compound & symmetry & system & theory & remark & result \\
\hline
Zr$_3$TiO$_8$ & P$\bar{4}$3m, cubic & N-for-O substitution (4-fold site), N doping level: 12.5% & mBJ & - & total spin moment per cell 1 μB; largest local magnetic moment (spin contribution) 0.599 μB \\
Fr$_3$HCl$_2$ & P$\bar{3}$m1, trigonal & Ba-for-Fr substitution (next to 3 Cl and 3 H), 1 in every 12 substituted & r2SCAN0 & - & total spin moment per cell 1 μB; largest local magnetic moment (spin contribution) 0.058 μB \\
CaWO4 & C2/c & V substituting for W, 1 in 4 & PBEsol+U & - & total spin moment per cell 0.999 μB; largest local magnetic moment (spin contribution) 0.169 μB \\
MgGa$_2$SnN$_4$ & I$\bar{4}$2m, tetragonal & Nb-for-Sn substitution, 1 in every 4 substituted & HSE06 & doubtful & total spin moment per cell 0.500 μB; largest local magnetic moment (spin contribution) 0.360 μB \\
Ba$_3$Ta$_2$O$_8$ & R$\bar{3}$m, rhombohedral & Zr-for-Ta substitution, 1 in every 4 substituted & PBEsol & - & total spin moment per cell 1 μB; largest local magnetic moment (spin contribution) 0.209 μB \\
Cd$_2$Hg$_2$ZnS$_5$ & I$\bar{4}$m2, tetragonal & As-for-S substitution (next to 2 Hg and 2 Zn), As doping level: 20% & LDA & doubtful & total spin moment per cell 0.111 μB; largest local magnetic moment (spin contribution) 0.037 μB \\
cubic SrTiO$_3$ & Pm$\bar{3}$m, cubic & Si-for-O substitution, 1 in every 24 substituted & PBEsol+SOC & - & total spin moment per cell 2.025 μB; largest local magnetic moment (spin contribution) 0.448 μB; largest orbital moment magnitude on any atom 0.002 μB \\
BaZrO$_3$ & I4/mcm, tetragonal & Ir-for-Zr substitution, 1 in every 6 substituted & r²SCAN & - & total spin moment per cell 1 μB; largest local magnetic moment (spin contribution) 0.533 μB \\
InSiTe$_3$ & P$\bar{3}$1m, trigonal & Bi-for-Si substitution, Bi doping level: 8.33% & rVV10 & doubtful & total spin moment per cell 0.447 μB; largest local magnetic moment (spin contribution) 0.065 μB \\
NaCrSe$_2$ & P$\bar{3}$m1, trigonal & neutral interstitial Se, 36-atom supercell & r²SCAN & - & total spin moment per cell 27 μB; largest local magnetic moment (spin contribution) 3.063 μB \\
ScSbO$_4$ & C2/c, monoclinic & N-for-O substitution (next to 2 Sb and 1 Sc), 1 in every 16 substituted & PBEsol & - & total spin moment per cell 1 μB; largest local magnetic moment (spin contribution) 0.606 μB \\
CsZn2BO3Cl2 & R32 & neutral B interstitial, 36-atom cell & r²SCAN & - & total spin moment per cell 1 μB; largest local magnetic moment (spin contribution) 0.105 μB \\
orthorhombic BaTiO$_3$ & - & Cr-for-Ti substitution, 1 in every 8 substituted & AK13 & - & total spin moment per cell 1.999 μB; largest local magnetic moment (spin contribution) 2.049 μB \\
MoVS2Se2 & P-6m2 & neutral Mo-on-Se antisite, 24-atom cell & HSE06 & doubtful & total spin moment per cell 4 μB; largest local magnetic moment (spin contribution) 2.623 μB \\
WGa$_4$ & Im$\bar{3}$m, cubic & neutral W-on-Ga antisite defect, 25-atom supercell & PBEsol & doubtful: the moment doesn't fit the electron count, so bands are partly filled on this k-mesh & total spin moment per cell 2.832 μB; largest local magnetic moment (spin contribution) 1.334 μB \\
Na$_2$InRhO$_4$ & P2/m, monoclinic & Cd-for-In substitution, 1 in every 4 substituted & N12 & - & total spin moment per cell 0.900 μB; largest local magnetic moment (spin contribution) 0.151 μB \\
Rb$_4$RhO$_5$ & I4, tetragonal & Cl-for-O substitution (site 1 of 2), 1 in every 15 substituted & r²SCAN & doubtful: the moment doesn't fit the electron count, so bands are partly filled on this k-mesh & total spin moment per cell 8.142 μB; largest local magnetic moment (spin contribution) 1.253 μB \\
EuPO4 & P21/c & neutral O vacancy (site 2 of 4), 24-atom cell & HSE12s & - & total spin moment per cell 26 μB; largest local magnetic moment (spin contribution) 6.585 μB \\
LiMnSb & P4/nmm, tetragonal & neutral interstitial Sb, 24-atom supercell & r²SCAN & doubtful: the moment doesn't fit the electron count, so bands are partly filled on this k-mesh & total spin moment per cell 0.556 μB; largest local magnetic moment (spin contribution) 4.260 μB \\
CsCaP & P4/nmm, tetragonal & K-for-Ca substitution, 1 in every 8 substituted & r²SCAN & - & total spin moment per cell 1 μB; largest local magnetic moment (spin contribution) 0.169 μB \\
PtPdF$_5$ & C2/c, monoclinic & Ir-for-Pt substitution, 1 in every 4 substituted & PBEsol & doubtful & total spin moment per cell 0.388 μB \\
LaYO3 & P-6m2 & As substituting for O, 1 in 18 & r2SCAN-L & - & total spin moment per cell 1 μB; largest local magnetic moment (spin contribution) 0.341 μB \\
InGaZnO$_4$ & R3m, rhombohedral & Pt-for-In substitution, 1 in every 4 substituted & PBEsol & doubtful & total spin moment per cell 0.156 μB; largest local magnetic moment (spin contribution) 0.076 μB \\
KAlSiO$_4$ & I$\bar{4}$, tetragonal & neutral Al vacancy, 28-atom supercell & TASK & - & total spin moment per cell 3 μB; largest local magnetic moment (spin contribution) 0.535 μB \\
Na2MnSnBr6 & R3 & neutral Br-on-Sn antisite, 40-atom cell & MS1 & doubtful & total spin moment per cell 17 μB; largest local magnetic moment (spin contribution) 4.483 μB \\
Sn$_2$Ge$_3$SiN$_8$ & R3m, rhombohedral & neutral Ge vacancy, 28-atom supercell & WC & - & total spin moment per cell 4 μB; largest local magnetic moment (spin contribution) 0.499 μB \\
Rb$_2$OsF$_2$Br$_4$ & C2/m, monoclinic & Ta-for-Os substitution, 1 in every 4 substituted & PBEsol & - & total spin moment per cell 5 μB; largest local magnetic moment (spin contribution) 0.987 μB \\
ScGe$_2$TaO$_8$ & I$\bar{4}$m2, tetragonal & neutral Ge vacancy (site 1 of 2), 24-atom supercell & HLE17 & - & total spin moment per cell 3.999 μB \\
scheelite ScVO$_4$ & - & W-for-vanadium substitution, 1 in every 8 substituted & PBEsol+U & - & total spin moment per cell 0.999 μB; largest local magnetic moment (spin contribution) 0.953 μB \\
AgIn$_5$S$_4$Se$_4$ & P$\bar{4}$2m, tetragonal & As-for-Se substitution, 1 in every 8 substituted & vdW-DF2 & doubtful: the k-mesh, or the interpolation on it, may be too coarse & total spin moment per cell 0.286 μB; largest local magnetic moment (spin contribution) 0.069 μB \\
Dion–Jacobson phase CsSr$_2$Nb$_3$O$_{10}$ & - & neutral Sr vacancy, 32-atom supercell & r2SCAN+D3(BJ) & - & total spin moment per cell 2 μB; largest local magnetic moment (spin contribution) 0.321 μB \\
CsB3H8 & Cmcm & neutral B vacancy (5-fold site), 72-atom cell & LDA & - & total spin moment per cell 1 μB; largest local magnetic moment (spin contribution) 0.463 μB \\